First-principles data

Formula; Space group; System; Functional; Remark; Result
A15 trimolybdenum silicide; -; Bi on the Mo site, site fraction 1/24; AM05; -; DOS near EF (about ±0.4 eV) 0.527 states/eV per atom
Ba2ZnIn (110) surface; Fm-3m, No. 225; 8.7 Å thick film; HSE06; -; calculated bandgap 0.00 eV
Sc4InGeC2; P-6m2, No. 187; -; PBEsol; -; formation enthalpy -0.66 eV atom⁻¹
Ga5PAs3Sb; Cm; (010) surface, 8.1 Å film; HSE06; -; ionization energy 5.34 eV
Ti4O; Pmmm; neutral O vacancy (site 1 of 3), 30-atom cell; HSEsol; doubtful: the average over energy may be far from the value at the Fermi level itself, and can even change the other way; DOS near EF (about ±0.4 eV) 0.499 states/eV per atom
La8Sb5Te; I-4, No. 82; -; r2SCAN; -; "cell length a 9.702 angstrom; unit-cell parameter c 9.725 angstrom"
Ir2Al3; P-3m1, No. 164; neutral Kr at an interstitial site, 45-atom cell, Al-rich growth conditions; PBEsol; -; defect formation enthalpy ΔHf 3.89 eV
Cu4Cd2SnSiS2Se6; Cm, No. 8; -; r2SCAN; -; average electron effective mass 0.08 m_e
Zr4CuP; P4/mcc, No. 124; S on the P site, site fraction 1/4; PBEsol; -; substitution energy E_sub -0.07 eV
Ga4AlAsSb4; Cm; -; PET-OMat-S+D3(BJ) (machine-learned potential); -; "modulus of rigidity (Hill average) 30.75 GPa; isotropic Young's modulus in the Voigt–Reuss–Hill (VRH) scheme 77.36 GPa; VRH Poisson's ratio 0.258; Vickers hardness (empirical model) 4.643 GPa; isotropic aggregate VP 4.248 km s⁻¹; vt (polycrystal) 2.427 km s⁻¹"
MnCo (100) surface; Pmma, No. 51; 7.8 Å thick film; LDA (VWN); -; DOS near EF (about ±0.2 eV) 1.448 states/eV per atom
Co2Zr2TiGe4; Cm; -; HSE06; doubtful: it includes the strain energy of another functional's geometry; excess enthalpy over a mechanical mixture of C2/m Co2Ti3Ge4 and C2/m Co2Zr3Ge4 -9.477 meV per atom
Hf4CN; I4_1md, No. 109; B on the N site, site fraction 1/6; r2SCAN; -; "cell length a 7.610 angstrom; unit-cell parameter c 6.640 angstrom; ⟨dNN⟩ (dopant site, 6-fold coordination) 2.315 angstrom; relative change in volume per atom 1.293 %"
rubidium hexachlorohafnate (0001) surface; R-3, No. 148; 11.6 Å thick film; HSE06; -; calculated bandgap 5.56 eV
ScSbO4 (001) surface; P2_1/c, No. 14; 7.9 Å thick film; HISS; -; calculated Eg^dir 4.725 eV
MnFeB2 (010) surface; Amm2, No. 38; 5.8 Å thick film; PBEsol; -; surface energy σ 3.72 J m⁻²
Ti2TaW2Mo4; C2/m; (100) surface, 6.4 Å film; r2SCAN; -; "mean NN distance 2.604 angstrom; slab thickness between the outermost nuclei 5.316 angstrom; minimum interatomic distance 2.495 angstrom"
NaNi2In2; P-1; -; r2SCAN; -; compression modulus 59 GPa
Li2CaBr4; C2/m, No. 12; Te on the Br site (3-fold site), site fraction 1/20; PBEsol; doubtful: it relaxed to a cell whose proportions differ from the given one's by over 8%; "total magnetization of the cell 1 μB; largest on-site spin moment 0.468 μB"
Re2SeTe3; P-1, No. 2; nanosheet, 2-layer slab; r2SCAN+rVV10; -; calculated bandgap 0.92 eV
BaAu2SnS4; I222, No. 23; -; PBEsol; -; mh* (harmonic average over directions) 0.477 m_e
D022 niobium trialuminide (100) surface; -; 7.6 Å thick film; r2SCAN; -; "mean NN distance 2.686 angstrom; slab thickness between the outermost nuclei 5.753 angstrom; minimum interatomic distance 2.665 angstrom"
V2MoGe6 (001) surface; C222, No. 21; 19.7 Å thick film; HSE06; doubtful: it includes the strain energy of another functional's geometry; surface energy σ 0.88 J m⁻²
Sr3CaGe2S8; C2, No. 5; -; PBEsol; -; formation enthalpy -1.41 eV atom⁻¹
Ag4Zn2Al; Cmmm, No. 65; neutral Ag self-interstitial, 28-atom host supercell; HISS; doubtful: the cells may differ in a second way, such as a distortion that only some of them made, so their differences needn't come from the stated change; DOS near EF (about ±0.4 eV) 0.212 states/eV per atom
rutile vanadium(IV) oxide; -; Se on the O site, 25% Se doping; r2SCAN+rVV10; -; "DOS near EF (about ±0.4 eV) 0.419 states/eV per atom; degree of spin polarisation around EF 82.20 %; total magnetization of the cell 2.006 μB; largest on-site spin moment 1.096 μB"
Mg2Cd2Te3S; Cm, No. 8; -; HSE06; -; average electron effective mass 0.18 m_e
Mn2Fe5Co (11-20) surface; P-6m2, No. 187; 6.1 Å thick film; PBEsol; doubtful; E_vac − EF 4.20 eV
Ba2ScSnO6; Fm-3m, No. 225; -; r2SCAN; -; DOS near EF (about ±0.4 eV) 0.716 states/eV per atom
dicadmium stannate (010) surface; Pbam, No. 55; 9.9 Å thick film; LDA; -; ionization energy 6.21 eV
Zr3TiS8; -; As on the S site (next to 1 Ti and 2 Zr) in a sheet, site fraction 1/24; LDA; -; E_vac − EF 6.44 eV
Ta4W5 (10-10) surface; P-3m1, No. 164; 15.7 Å thick film; BLYP; -; E_vac − EF 3.30 eV